Relaxed structures from a DFT study of Sr on Hf's site next to interstitial Cu in HfO2 (P21/c)

They can include metastable forms, forms that only their symmetry keeps from distorting, and reference structures, such as a clean host or a free molecule. Many lattices were held, and may come from another functional. Learned potentials proposed many of the starting structures, and made any amorphous part.

A supercell with the defect (1 Cu, 47 Hf, 96 O and 1 Sr atoms, charge +2, net moment 1 μB), relaxed in HSE06:
145
Lattice="-4.2489 10.3633 -5.2169 4.2489 10.3633 5.2169 11.0918 -5.1816 -5.2374" pbc="T T T"
Hf 7.436 5.428 -8.781
O 6.03 6.586 -7.875
O 6.606 3.86 -7.707
O 6.651 9.046 -7.731
O 8.499 0.879 -7.058
O 3.337 5.992 -7.019
O 8.396 6.081 -7.035
O 8.498 11.238 -7.046
Hf 5.014 4.952 -6.687
Hf 5.083 10.156 -6.745
Hf 7.311 2.382 -6.325
Hf 2.226 7.532 -6.299
Hf 7.249 7.588 -6.274
O 9.023 -1.728 -6.057
O 9.044 3.474 -6.138
O 3.975 8.595 -6.064
O -1.326 8.872 -6.093
O 3.89 3.421 -6.007
O 8.999 8.631 -6.032
O 5.751 1.258 -5.353
O 0.773 6.294 -5.388
O 10.846 6.444 -5.374
O 0.609 11.622 -5.362
O 10.807 11.676 -5.408
O 10.821 -3.873 -5.301
O 10.836 1.264 -5.297
O 5.723 6.415 -5.303
O 1.234 9.164 -5.278
O 5.734 11.615 -5.328
Cu -1.716 10.418 -5.235
O 6.211 3.91 -5.115
O 6.225 9.116 -5.099
O 8.063 1.757 -4.466
O -2.169 11.994 -4.456
O 2.959 6.909 -4.41
O 8.021 6.911 -4.41
O 2.92 12.085 -4.423
O 8.043 12.086 -4.421
Hf 9.717 -2.339 -4.159
Hf 9.789 2.823 -4.163
Hf 9.727 7.967 -4.155
Hf 4.661 2.79 -4.143
Sr -0.532 7.801 -4.079
Hf 4.659 7.98 -4.129
Hf -0.385 13.211 -4.146
Hf 4.647 13.159 -4.137
Hf 9.737 13.167 -4.149
Hf 6.929 0.227 -3.779
Hf 11.969 0.23 -3.691
Hf 1.811 5.381 -3.689
Hf 6.87 5.379 -3.694
Hf 11.977 5.395 -3.719
Hf 1.75 10.535 -3.714
Hf 6.865 10.577 -3.689
Hf 6.867 15.748 -3.706
O -1.78 9.726 -3.56
Hf 11.926 10.427 -3.616
O 8.638 -0.795 -3.468
O 3.503 4.29 -3.409
O 8.604 4.318 -3.448
O 3.478 9.495 -3.43
O 8.599 9.509 -3.432
O 3.478 14.68 -3.42
O 8.612 14.696 -3.425
O 5.35 1.312 -2.765
O 10.418 6.508 -2.751
O 5.309 16.871 -2.757
O 10.425 1.357 -2.718
O 5.326 6.506 -2.717
O 0.18 11.728 -2.749
O 5.299 11.697 -2.716
O 10.404 11.686 -2.73
O 5.899 -1.39 -2.62
O 0.659 3.814 -2.512
O 5.8 3.82 -2.504
O 10.908 3.851 -2.512
O 0.335 6.354 -2.544
O 5.781 9.025 -2.504
O 10.875 8.995 -2.51
O 0.687 14.231 -2.508
O 5.791 14.192 -2.499
O 0.685 9.123 -2.423
O 7.6 0.846 -1.83
O 7.617 6.027 -1.809
O 2.612 6.098 -1.817
O 12.72 6.054 -1.821
O 7.59 11.213 -1.787
O 2.51 11.254 -1.827
O 2.554 16.522 -1.798
Hf 4.506 -0.24 -1.675
O 2.554 0.839 -1.666
Hf 9.34 4.96 -1.552
Hf -0.926 15.271 -1.553
Hf -0.87 4.997 -1.506
Hf 4.242 4.974 -1.533
Hf -0.889 10.213 -1.537
Hf 4.212 10.151 -1.548
Hf 9.306 10.155 -1.534
Hf 4.258 15.314 -1.538
Hf 1.247 17.943 -1.224
Hf 6.484 2.379 -1.087
Hf 11.542 2.38 -1.094
Hf 1.263 2.473 -1.101
Hf 6.447 7.546 -1.104
Hf 11.548 7.547 -1.097
Hf 1.332 7.556 -1.087
Hf 1.353 12.739 -1.095
Hf 6.412 12.722 -1.065
O 8.18 3.444 -0.819
O 3.026 3.461 -0.79
O 13.264 3.455 -0.824
O 8.17 8.62 -0.835
O 3.051 8.653 -0.804
O 3.044 13.845 -0.796
O 4.898 6.437 -0.108
O 9.995 6.427 -0.143
O 4.863 11.59 -0.093
O 0.257 3.93 0.105
O 5.369 3.933 0.112
O 10.468 3.918 0.105
O 0.223 9.121 0.125
O 5.373 9.105 0.103
O 10.483 9.119 0.051
O 5.367 14.212 0.129
O 0.206 14.295 0.102
O 0.184 19.546 0.096
O 1.554 17.291 0.729
O 2.075 6.885 0.792
O 7.197 6.91 0.787
O 12.267 6.928 0.806
O 2.057 12.103 0.806
O 7.178 12.055 0.864
Hf 3.766 7.993 1.044
Hf 8.935 7.958 1.025
Hf 3.797 13.16 1.077
Hf 6.041 5.421 1.515
Hf 6.01 10.527 1.497
O 2.584 4.244 1.815
O 2.605 9.501 1.807
O 7.775 9.486 1.794
O 2.643 14.736 1.78
O 4.441 6.519 2.474
O 4.503 11.685 2.526
O 4.895 9.054 2.679
Hf 3.318 10.167 3.691
